AgCrF5 [Immm], spins alternating (001) planes by PBEsol → cell volume per atom 14.5 A^3/atom
Sr2IrInO6 [C2/m], +1.5% biaxial strain in the (001) plane by r2SCAN → DOS near EF (about ±0.2 eV) 0.380 states/eV per atom, spin polarisation in the vicinity of the Fermi level -99.97 %, largest atomic spin magnetic moment 1.169 μB, strain-induced change in total energy 2.830 meV/atom, mean biaxial stress (tension positive) 2.610 GPa
AgCu₄CoSn₂ intermetallic [Pmm2, #25] by PBEsol → DOS near EF (about ±0.2 eV) 0.546 states/eV per atom, spin polarisation in the vicinity of the Fermi level -21.38 %, largest atomic spin magnetic moment 0.523 μB
SnPb4S2Te3 [I4mm] by PET-OMAD-S (machine-learned potential) → cell volume per atom 30.0 A^3/atom
Ca₂Ni₃CuSiGe [P3m1, #156] by r2SCAN → bulk modulus B 83 GPa
Sc₅Ga₃ intermetallic [P6₃/mcm, #193] by r2SCAN → calculated density 4.277 g/cm3, average nearest-neighbor distance ⟨dNN⟩ 2.830 Å, unit cell dimension a 8.087 Å, lattice parameter c 5.949 Å, mean distance d_avg of the 11 nearest atoms from the Ga site 3.029 Å [experiment: a = 8.067, c = 6.036 Å (Si3Mn5 type)]
C₁₁H₁₅AuCl₂N₂O₂ [P1, #1] by r2SCAN+D3(BJ)-ATM → calculated minimum direct energy gap 1.802 eV
C8H5NiS5 [P21] by rVV10 (remark: doubtful: the gap is so narrow that the bands may be crossed or inverted) → calculated band-gap energy 0.07 eV
Ni₂AgCuAl₆ intermetallic [P3m1, #156], +4.5% shear, axes [0001] and [11-20] by r2SCAN → average nearest-neighbor distance ⟨dNN⟩ 2.405 Å, shortest bond length from Cu to its first coordination sphere 2.425 Å, longest center-to-vertex distance in the Cu coordination polyhedron 2.923 Å
Ba2La2O5 [P4/mmm] by MACE-MPA-0 (machine-learned potential) (remark: doubtful: the cell is unstable against strain in DFT) → C11 96.42 GPa, C12 129.5 GPa, C13 59.12 GPa, C33 84.78 GPa, C44 16.93 GPa
GeTe₂ (germanium ditelluride) [Pa-3, #205] by HSE06 → calculated band-gap energy 0.00 eV [experiment: GeTe2 (phase not stated): optical gap 0.82 eV (film, annealed at 100 °C, partly crystallised, Tauc plot)]
Li7TaO6 [R3] by HSE06 → calculated minimum direct energy gap 6.368 eV, directional harmonic mean hole mass ⟨1/mh*⟩⁻¹ 1.145 m₀